Computed values

[rev-vdW-DF2] bare CoSi2(111), ending in a Si-Co-Si trilayer, ordered monolayer of the amine C12H27N (R-NH2 → RNH2*, R = dodecyl), areal density 4.1 nm⁻², 2-molecule supercell (remark: not checked against measurements; not every molecule is bonded to the surface): reaction energy per molecule (from the uncoated surface and the gas, negative if favourable) = -1.68 eV, reaction energy per area (from the uncoated surface and the gas, negative if favourable) = -6.9 eV/nm²
[RPBE//rev-vdW-DF2] bond-breaking step RuOF₄* → RuOF₃* + fluorine adatom on ruthenium (0001) with a preadsorbed CH₃ density of 5.9 nm⁻², A = 1.02 nm² (remark: the saddle has no imaginary mode on a rigid slab): activation barrier from the adsorbed reactant = 0.40 eV, energy of the transition state less that on the clean surface, both relative to the gas = 0.93 eV
[rev-vdW-DF2] pristine (110) facet of W, ordered monolayer of the phosphonic acid C11H26NO3P (R-PO(OH)2 → RPO3H* + ½ H2, R = 11-aminoundecyl), areal density 4.04 nm⁻², 2-molecule supercell (remark: this kind of calculation missed its lab check; such changes were mostly too negative; its size may be too small, as electrons can leak through the layer): change in work function on coating = -3.55 eV
[LAK on r2SCAN+rVV10 geometries] substitutionally doped 2H-WSe₂ (P63/mmc, Cl on Se, site fraction 6.25%, N_Cl = 2.0×10²¹ cm⁻³), layered bulk, neutral dopants in a periodic supercell, undoped r2SCAN+rVV10 lattice parameters, without SOC (remark: not checked against measurements; the sampled k-points may miss some valleys): Fermi level above the conduction band edge (undoped host with as many electrons in jellium) = 0.295 eV
[PBEsol ΔSCF on r2SCAN+rVV10 geometries] Si₀.₅Ge₀.₅(100)-(2×1):H with one H per dimer atom, Cl atom (in Cl3In; bonded to In, and to Si of the surface) of reacted InCl3 (inserted into a surface Ge-Si bond), surface coverage 0.82 nm⁻² (remark: not checked against measurements; one random arrangement of the alloy; other products may be lower): core-level Cl 2p3/2 binding-energy shift (relative to Cl bonded to In in gaseous InCl3) = -1.69 eV
[DFT-r2SCAN] ZrSiO₄ (No. 141), missing O atom adjacent to a F-for-O substitution, most stable geometry for each charge state (remark: not checked against measurements): relaxation volume (charge -1, Fermi level at the valence band top) = 0.0 Å³, relaxation volume (charge -1, Fermi level at the conduction band bottom) = -4.4 Å³, slope of the formation energy with tensile biaxial strain in the (001) plane (charge -1, Fermi level at the valence band top) = -13 meV/%, slope of the formation energy with tensile strain under uniaxial stress along [100] (charge -1, Fermi level at the valence band top, minimum over orientations) = -27 meV/%, slope of the formation energy with tensile strain under uniaxial stress along [100] (charge -1, Fermi level at the valence band top, maximum over orientations) = 15 meV/%
[rev-vdW-DF2 with spin-orbit coupling] double-layer MoSi₂N₄ with no interlayer rotation and AbBcBbA BcCaCcB stacking order, P⊥ = 8 GPa, sites bottom → top, anions uppercase (remark: not checked against measurements): mean electrostatic potential at the upper layer's atoms minus the lower's = 349.2 mV
[r2SCAN with HSE06 band edges] C-type Y₂O₃, Ni interstitial (remark: a lower state may be missing; a charge may not be stable; the carriers may be the host's own): lowest stable charge = -2 e